DFT results

Formula & Space group & System & Theory & Result \\
\hline
Pt4SSe3Te4 & P3m1 & As substituting for Te (site 2 of 4), 25% As & WC & density of states within about 0.4 eV of the Fermi level 0.346 states/eV per atom \\
BP & - & (10$\bar{1}$0) surface slab, about 8 Å thick & GGA-PBE & calculated band gap 0.71 eV \\